Computed values

CdHgZn2S4 (space group P1)
functional: N12
remark: doubtful: it includes the strain energy of another functional's geometry
energy relative to the I-4 ordering: 13.06 meV/atom

CuAgGa2Se4 (space group Fmm2)
functional: PBEsol+D3(BJ)
remark: doubtful: it includes the strain energy of another functional's geometry
energy relative to the I-4 ordering: 16.24 meV/atom

KLaZrSnO6 (space group P-421m)
functional: DFT-HSE06
remark: doubtful: it includes the strain energy of another functional's geometry
energy relative to the I-4 ordering: 5.189 meV/atom

LiCuAlGaSe4 (space group Ama2)
functional: DFT-r2SCAN
remark: doubtful: it includes the strain energy of another functional's geometry
energy relative to the I-4 ordering: 0.995 meV/atom

MgCuAgI4 (space group Aem2)
functional: DFT-HSE06
energy relative to the I-4 ordering: 1.930 meV/atom

AgBiSiSe4 (space group P1)
functional: DFT-r2SCAN
energy relative to the I-4 ordering: -5.311 meV/atom

Cd4SeSPo2 (space group Ama2)
functional: r²SCAN+D3(BJ)+SOC
remark: doubtful: it includes the strain energy of another functional's geometry
energy relative to the I-4 ordering: 9.993 meV/atom

Ag2InAsS4 (space group Fmm2)
functional: DFT-HSE06
remark: doubtful: it includes the strain energy of another functional's geometry
energy relative to the I-4 ordering: -9.242 meV/atom